formula, system, functional, remark, result
reaction Ru(cod)(CO)3* → Ru(CO)3* + cod* on Ru(0001) precovered with 7.5 CO per nm², "1.59 nm² cell, cod: 1,5-cyclooctadiene", harmonic transition-state theory on RPBE//rev-vdW-DF2, "only an estimate, as no saddle converged; may be too fast, as any rise to the separated fragments isn't counted", "base-10 logarithm of the reaction probability per incident gas molecule at 300 °C, if not blocked by the layer -41.1"
the reaction HCOOH* → HCO* + OH* on Mo(321) precovered with 1.2 C6H6 per nm², 1.67 nm² cell, harmonic transition-state theory on RPBE//rev-vdW-DF2, any barrier to entering the layer is left out, "base-10 logarithm of the reaction probability per incident gas molecule at 300 °C, if not blocked by the layer -0.1"
Ni(PF3)4* → Ni(PF3)3* + PF3* on Ni/Si-terminated NiSi(111) with 13.0 Si/nm² preadsorbed, 1.54 nm² cell, harmonic transition-state theory on r²SCAN+rVV10//rev-vdW-DF2, the same calculation in rev-vdW-DF2 missed its lab check on clean surfaces' barriers; the surface itself rearranges; the search may have missed a lower arrangement of the layer, "log10 γ at 300 °C, γ = reaction probability per gas-surface collision -6.5"
CH3OH* → CH3O* + H* on Rh(111) with 1.3 hfac ligands per nm² preadsorbed, "1.57 nm² cell, hfac: hexafluoroacetylacetonate", harmonic transition-state theory on rev-vdW-DF2, "this method missed its lab check on clean surfaces' barriers; the barrier may be too high, as the path starts above the reactants' lowest state; any barrier to entering the layer is left out", "base-10 logarithm of the reaction probability per incident gas molecule at 300 °C, if not blocked by the layer -3.1"
"RuF5(ad) → RuF4(ad) + F(ad) on RuSi(110) (CsCl prototype, Ru/Si-terminated) with N(CH3)2 precoverage 3.1 nm⁻²", 0.97 nm² cell, harmonic transition-state theory on RPBE//rev-vdW-DF2, "the saddle has no imaginary mode on a rigid slab; may be too fast, as any rise to the separated fragments isn't counted", "base-10 logarithm of the reaction probability per incident gas molecule at 300 °C, if not blocked by the layer 0.0"
elementary step Si3H8* → SiH3SiH2SiH2* + H* on NbSi2(10-12) (Si termination) with CH3O pre-adsorbed at 7.8 per nm², 1.53 nm² cell, harmonic transition-state theory on optB88-vdW//rev-vdW-DF2, "the same calculation in rev-vdW-DF2 missed its lab check on clean surfaces' barriers; the barrier may be too high, as the path starts above the reactants' lowest state; the surface itself rearranges; the layer rearranges into a higher form than its reference, and a lower one may exist", "base-10 logarithm of the reaction probability per incident gas molecule at 300 °C, if not blocked by the layer -17.8"
the reaction SiH2Cl2* → SiH2Cl* + Cl* on Si-terminated CoSi2(111) precovered with 9.0 Cl per nm², 1.12 nm² cell, harmonic transition-state theory on r²SCAN+rVV10//rev-vdW-DF2, "the same calculation in rev-vdW-DF2 missed its lab check on clean surfaces' barriers; the barrier may be too high, as the path starts above the reactants' lowest state; may include a further rebuilding of the surface", "base-10 logarithm of the reaction probability per incident gas molecule at 300 °C, if not blocked by the layer -32.0"
MoF6* → MoF5* + F* on Si-terminated Mo3Si(110) with 14.8 F nm⁻² preadsorbed, 1.35 nm² cell, harmonic transition-state theory on rev-vdW-DF2, "this method missed its lab check on clean surfaces' barriers; the layer has a lower arrangement that the search missed; the saddle has no imaginary mode on a rigid slab; the surface itself rearranges; the layer rearranges into a higher form than its reference, and a lower one may exist; may include a further rebuilding of the surface; any barrier to entering the layer is left out", "base-10 logarithm of the reaction probability per incident gas molecule at 300 °C, if not blocked by the layer -3.7"
reaction Ni(iPr-dad)2* → Ni(iPr-dad)* + iPr-dad* on Al/Ni-terminated NiAl(110) precovered with 0.6 iPr-dad per nm², "1.64 nm² cell, iPr-dad: 1,4-diisopropyl-1,4-diazabutadiene", harmonic transition-state theory on RPBE//rev-vdW-DF2, "the path may rise further; any barrier to entering the layer is left out; only an estimate, as no saddle converged; may be too fast, as any rise to the separated fragments isn't counted", "base-10 logarithm of the reaction probability per incident gas molecule at 300 °C, if not blocked by the layer -33.5"
reaction Co(acac)3* → Co(acac)2* + acac* on Co/Si-terminated CoSi(100) precovered with 14.1 Si per nm², "1.56 nm² cell, acac: acetylacetonate", harmonic transition-state theory on r²SCAN+rVV10//rev-vdW-DF2, "the same calculation in rev-vdW-DF2 missed its lab check on clean surfaces' barriers; the energy of spin polarization is rev-vdW-DF2's; the slab's lower magnetic state isn't used; may be too fast, as any rise to the separated fragments isn't counted", "log10 γ at 300 °C, γ = reaction probability per gas-surface collision -2.5"
scission of surface-bound IrH(PF3)4 into surface-bound IrH(PF3)3 and PF3 on Ir(111) predosed with O to 5.0 atoms/nm², 1.61 nm² cell, harmonic transition-state theory on r²SCAN+rVV10//rev-vdW-DF2, "the same calculation in rev-vdW-DF2 missed its lab check on clean surfaces' barriers; any barrier to entering the layer is left out; the saddle is mainly another motion than the bond's breaking; may be too fast, as any rise to the separated fragments isn't counted", "base-10 logarithm of the reaction probability per incident gas molecule at 300 °C, if not blocked by the layer -2.9"
reaction AlH3(N(CH3)3)* → AlH2(N(CH3)3)* + H* on Al-terminated γ-TiAl(110) precovered with 7.3 Br per nm², 1.37 nm² cell, harmonic transition-state theory on rev-vdW-DF2, "this method missed its lab check on clean surfaces' barriers; the layer has a lower arrangement that the search missed; the surface itself rearranges; counts from the reactant's rearranged layer; the top may be too high, as its layer is in a higher form than the reactant's; may include a further rebuilding of the surface; any barrier to entering the layer is left out; may be too fast, as any rise to the separated fragments isn't counted", "base-10 logarithm of the reaction probability per incident gas molecule at 300 °C, if not blocked by the layer 0.0"